* Fr₂NaUCl₆ (No. 225): r2SCAN+U separation of the two highest valence bands in the VBM spin channel 0.00 eV
* CuGaGe₁₃Si₁₇ (No. 6): r²SCAN Ga NQCC (absolute value) 39.5 MHz, highest NQR transition frequency for Ga 22.1 MHz
* K₂Be₂O₃ (No. 14): r²SCAN V/N 13.2 Å^3/atom
* Mg₃AsN (No. 127): r²SCAN electron occupation of the 4s subshell per arsenic atom 1.8, As 4s-band center vs. VBM (occupied states) -10.38 eV, electron occupation of the 4p subshell per arsenic atom 5.0, As 4p-band center vs. VBM (occupied states) -2.15 eV, electron occupation of the 2p subshell per nitrogen atom 5.1, N 2p-band center vs. VBM (occupied states) -2.98 eV